{"compound": "quartz (O2Si)", "space_group": "P3221", "system": "carbon atom occupying an oxygen lattice site adjacent to a germanium atom occupying a silicon lattice site, charge 0, spin 1, about C1 symmetry, nucleus: O with 2 Si at 1.61 to 1.62 Å, 2.75 Å from the atom with the most spin", "method": "DD-PBE0 on HSE06 geometries", "isotropic ¹⁷O hyperfine coupling a [MHz]": -12.2, "axial ¹⁷O hyperfine coupling b (A∥ = a + 2b) [MHz]": -2.03, "quadrupole coupling eQVzz/h of ¹⁷O [MHz]": -5.23, "net spin on the atom (in its Voronoi cell) [electrons]": 0.030}
{"compound": "ZnInGaO4", "space_group": "R3m", "system": "interstitial F, ordered model, charge -1, no free-carrier scattering, 1e20 defects/cm³", "method": "r²SCAN + T-matrix and Boltzmann transport", "remark": "this method missed its lab check on dopants that give free carriers; the defect's scattering is probably a little low; the real, disordered material conducts heat much less well", "mean phonon-defect scattering rate from the force-constant change alone (0.5 THz) [ns⁻¹]": 0.027, "mean phonon-defect scattering rate from the force-constant change alone (1 THz) [ns⁻¹]": 0.41, "mean phonon-defect scattering rate from the force-constant change alone (1.5 THz) [ns⁻¹]": 2.1, "mean phonon-defect scattering rate from the force-constant change alone (2 THz) [ns⁻¹]": 8.5, "mean phonon-defect scattering rate from the force-constant change alone (3 THz) [ns⁻¹]": 41, "mean phonon-defect scattering rate from the force-constant change alone (4 THz) [ns⁻¹]": 34}